Simulation summary

PET-OMat-S+D3(BJ) (machine-learned potential) run on Te2Se [C2] finished: mixing energy relative to Se and Te in the P3121 structure = -32.17 meV/atom
PBEsol+D3(BJ) run on Te5Se [C2, No. 5] (remark: doubtful: it relaxed to a cell whose proportions differ from the given one's by over 8%) finished: mixing energy relative to Se and Te in the P3121 structure = -3.761 meV/atom
r2SCAN+D3(BJ) run on TeSe2 [C2, No. 5] finished: mixing energy relative to Se and Te in the P3121 structure = -14.02 meV/atom